{"compound": "Ta5Se8", "space_group": "R3m, #160", "method": "r2SCAN+rVV10", "volume [Å³ per atom]": 20.6}
{"compound": "CsCuO", "space_group": "I41/acd", "method": "r2SCAN+U", "bulk modulus [GPa]": 22}
{"compound": "ordered CaIn0.5Ga0.5", "space_group": "Fm-3m, #225", "system": "spin-orbit: if heavy", "method": "r2SCAN meta-GGA", "logarithmic mean energy of the phonons that couple in r2SCAN, with any correction for spin-orbit coupling [meV]": 6.0, "London penetration depth without defects in r2SCAN, with any correction for spin-orbit coupling [nm]": 41, "coherence length without defects in r2SCAN, with any correction for spin-orbit coupling [nm]": 388, "spread of the superconducting gap over the Fermi surface in r2SCAN, with any correction for spin-orbit coupling [%]": 43, "product of λ and the phonons' mean square energy in r2SCAN, with any correction for spin-orbit coupling [meV²]": 71, "thermodynamic critical field at 0 K [mT]": 16}
{"compound": "V2Si2O7", "space_group": "P-31m, #162", "system": "temperature: 300", "method": "Boltzmann equation in r2SCAN+U", "remark": "without scattering by spins", "mean lattice thermal conductivity at 300 K by the Boltzmann equation in r2SCAN+U [W/(m K)]": 30.98, "lattice thermal conductivity in r2SCAN+U at 300 K in the worst direction [W/(m K)]": 22.6, "ratio of the lattice thermal conductivity in r2SCAN+U at 300 K in the best direction to that in the worst": 1.6}
{"compound": "γ-GeTe", "space_group": "Pnma, #62", "method": "r2SCAN+rVV10", "formation energy [eV per atom]": -0.02, "experiment": "GeTe (R3m): formation enthalpy = -7.8 kcal/mol (298 K)"}
{"compound": "MgHf3N4", "space_group": "P63/mmc, #194", "method": "r2SCAN meta-GGA", "spin polarisation of the current, negative for the minority spin [%]": 0.00, "lowest plasma frequency of any direction [eV]": 1.54, "highest plasma frequency of any direction [eV]": 1.93, "resistivity times mean free path [10⁻¹⁶ Ω m²]": 61.7, "resistivity times mean free path, along the best axis [10⁻¹⁶ Ω m²]": 53.1, "resistivity times mean free path, along the worst axis [10⁻¹⁶ Ω m²]": 91.4}
{"compound": "Ba3CdTe5", "space_group": "P63/m, #176", "method": "HSE06 hybrid DFT", "calculated band gap [eV]": 0.57}
{"compound": "NbSe2I2", "space_group": "C2/m, #12", "system": "(001) surface", "method": "r2SCAN+rVV10", "surface energy [J/m²]": 0.12}
{"compound": "TaCo4Ga3", "space_group": "P4/mmm, #123", "method": "r2SCAN meta-GGA", "shear modulus [GPa]": 92, "Young's modulus [GPa]": 236}
{"compound": "YTh2H6", "space_group": "P-3m1", "system": "spin-orbit: if heavy", "method": "the Boltzmann equation for a metal (r2SCAN, scaled by Ziman's formula, with PBEsol's spin-orbit correction)", "phonon-limited resistivity at 77 K by Ziman's formula in r2SCAN, with any correction for spin-orbit coupling [μΩ cm]": 1.95}
{"compound": "Na4PoO5", "space_group": "P-1, #2", "method": "r2SCAN meta-GGA", "magnetic moment [μB per atom]": 0.00}
{"compound": "RaBaSrPbTe4", "space_group": "Pmma, #51", "method": "r2SCAN+rVV10", "calculated band gap [eV]": 1.89}
{"compound": "SiOS", "space_group": "I41/a, #88", "method": "a learned potential, quasi-harmonic to first order, on a structure that the potential relaxed and DFT didn't", "mean linear thermal expansion at 300 K by a learned potential [10⁻⁶/K]": 16.4, "mean Grüneisen parameter at 300 K by a learned potential": 0.32, "thermal pressure coefficient at 300 K by a learned potential [MPa/K]": 0.52, "thermal expansion along a at 300 K by a learned potential [10⁻⁶/K]": 4.1, "thermal expansion along b at 300 K by a learned potential [10⁻⁶/K]": 4.1, "thermal expansion along c at 300 K by a learned potential [10⁻⁶/K]": 40.9}
{"compound": "ZnPtW2S8", "space_group": "P42/mcm, #132", "method": "an independent-particle absorption spectrum (r2SCAN, shifted to HSE06's gap)", "calculated height of the onset of absorption above the band gap [eV]": 0.72, "birefringence at 589 nm": 0.478, "refractive index at 589 nm": 2.73}
{"compound": "Gd2Sn2O7", "space_group": "Fd-3m, #227", "method": "r2SCAN meta-GGA", "volume [Å³ per atom]": 13.1}
{"compound": "LaBi2", "space_group": "Pnnm, #58", "method": "r2SCAN+rVV10", "bulk modulus [GPa]": 54}